Computed values

Crystal & Symmetry & Functional & Energy of formation [eV per atom] \\
\hline
CoRuGaGe & No. 216 & DFT (r2SCAN) & -0.14 \\
KBe$_{2}$AsH$_{2}$ & No. 63 & DFT (r2SCAN) & -0.40 \\